We ran DD-PBE0 on HSE06 geometries on a V(N) center in boron nitride (BN) in #216 (spin-1/2 center with net charge 0 and nearly D_2d geometry) and found that its integrated spin density summed over all B sites is 0.85 electrons and its integrated spin density summed over all N sites is 0.15 electrons. When a Ca(In) center in c-indium oxide (charge +1, spin 1, on the In site with 6 O at a mean 2.18 Å, about Ci symmetry, nucleus: In with 6 O at 2.14 to 2.20 Å, 2.15 Å from the atom with the most spin, mean of 2 alike) is calculated with DD-PBE0 on HSE06 geometries (remark: a lower, rearranged state exists), the e²Qq/h of ¹¹⁵In is -78.9 MHz and the Voronoi spin population of the atom is -0.009 electrons. When the ionizing collision of an electron with a free MoBr4 molecule producing MoBr3 + Br⁺ + 2e is calculated with r²SCAN-D4//ωB97X-D3(BJ) (remark: not checked against measurements), the thermochemical threshold E_th(0 K) is 14.94 eV. When a recoil event initiated on the nitrogen sublattice of aluminum nitride (AlN) in #186 (WZ, 4 bonds to Al, 192-atom cell, 0 K, knock-on ≈3° off [0001], 69° from head-on with a bonded atom, impact parameter b = 0.2 Å to Al 3.1 Å ahead, E_PKA = 74 eV, single run) is calculated with r²SCAN molecular dynamics, the excess potential energy over the defect-free crystal at t = 25.91 fs is 44.59 eV, the excess potential energy over the defect-free crystal at t = 38.98 fs is 47.09 eV, the excess potential energy over the defect-free crystal at t = 60.11 fs is 53.14 eV, the excess potential energy over the defect-free crystal at t = 86.79 fs is 45.86 eV, the excess potential energy over the defect-free crystal at t = 131.58 fs is 41.19 eV and the excess potential energy over the defect-free crystal at t = 195.49 fs is 37.24 eV. We ran r²SCAN+rVV10 on Na on pristine free-standing 1L h-BN (single atom) (remark: this method missed its lab check) and found that its E_bind at the most favourable binding site, free-atom reference, positive when bound is 0.14 eV, its E_TS (through-sheet penetration, free atom = 0) is 9.18 eV, its formation energy at the most stable site, referenced to bulk Na is 0.99 eV and its transition-state energy for passing through the sheet, relative to bulk Na is 10.31 eV. We ran ωB97M-V/SMD//B3LYP-D4 on the first intermediate in the aqueous cleavage of the Si-F bond of Si(OSiH3)3-F (a cluster model of fluorinated SiO2) by water (helped by NH4⁺) (3 further explicit waters, etchant at 1 mol/L, associative path; at this point: adduct) and found that its WBI(Si–F_leaving) is 0.48, its intrinsic atomic orbital partial charge on the central silicon atom is 1.91 e and its IAO partial charge of the leaving fluorine atom is -0.61 e. We ran r²SCAN ΔSCF on r²SCAN+rVV10 geometries on a surface Ir atom (bonded to 9 Ir, and to O of the adsorbate; 1.2 Å below the adsorbate-free surface's top heavy atom) beside intact adsorbed SiMe3(OMe) on Ir(111) surface with a 1/4 ML (2×2) oxygen overlayer in fcc hollow sites (at a coverage of 0.98/nm²) (remark: its lab check passed, but had no case like this; a bond of the surface opens) and found that its binding energy of the Ir 4f7/2 photoemission line (zero at the Fermi level, calibrated using one measured line) is 60.67 eV, its Ir 4f7/2 binding energy shift relative to the substrate peak is -0.14 eV, its initial-state contribution to the Ir 4f7/2 core-level shift relative to the substrate peak is -0.12 eV and its relaxation contribution to the Ir 4f7/2 chemical shift with respect to the substrate peak is -0.02 eV. We ran scalar-relativistic LDA on an isolated P⁰–V⁰ atom pair (lowest potential curve found, separated-atom asymptote set to zero) (remark: not checked against measurements) and found that its interaction energy ΔE_int at 0.15 Å is 11758.9 eV, its interaction energy ΔE_int at 0.2 Å is 6730.4 eV, its interaction energy ΔE_int at 0.25 Å is 4293.3 eV, its interaction energy ΔE_int at 0.3 Å is 2882.6 eV, its interaction energy ΔE_int at 0.35 Å is 1957.4 eV and its interaction energy ΔE_int at 0.4 Å is 1372.3 eV. When wurtzite GaN alloyed with Be and Sn at 8.33% and 8.33% of the cation sites, respectively (zero external stress, random alloy modelled by one Ga40Be4Sn4N48 SQS) is calculated with r²SCAN (remark: not checked against measurements), the √(C_33^D/ρ) is 7.93 km s⁻¹. We ran RPBE//rev-vdW-DF2 on the splitting of surface-bound NH into adsorbed hydrogen and nitrogen atoms on Si/Ti-terminated Ti5Si3(0001) (remark: not checked against measurements; its magnetic state may differ from rev-vdW-DF2's; the program warned about an electronic state) and found that its reaction energy for separately adsorbed reactants and products is -1.08 eV. When the reaction Ga(NH2)2(g) + e⁻ → Ga(NH2)(g) + NH2⁺(g) + 2e⁻ is calculated with CCSD(T)//ωB97X-D3(BJ) (remark: not checked against measurements), the thermochemical threshold E_th(0 K) is 12.75 eV. When O bound to the Sc vacancy in ScAl in #221 (O coordinated by 2 Al and 3 Sc, vacancy formation energy included, O from H2O releasing H2, removed Sc referenced to elemental Sc) is calculated with RPBE on rescaled r²SCAN geometries (remark: not checked against measurements; a site further from the vacancy may bind it more), the energy of solution ΔE_sol (ZPE not included) is -0.65 eV and the solution energy with zero-point vibrational energy (ZPVE) evaluated at the r2SCAN level is -0.87 eV.